DFT results

compound  system  theory  remark  result
polar o-Hf0.5Zr0.5O2 with 6.25% of the cations replaced by Y and 1.56% of the O sites left vacant as compensation  (001) epitaxial film, +2% biaxial strain, alloy modeled by one Hf15Zr15Y2O63 SQS  LDA  not checked against measurements  a-axis length 5.311 Å; b-axis length 5.112 Å; lattice constant c 4.975 Å
an antiparallel bilayer of GaS in AbbA CbbC stacking  sites lettered from the bottom, anions in capitals  r2SCAN+rVV10  -  interlayer distance between facing atomic planes 3.187 Å; interlayer shear mode of rigid layers 15.7 1/cm; rigid-layer LBM frequency 28.5 1/cm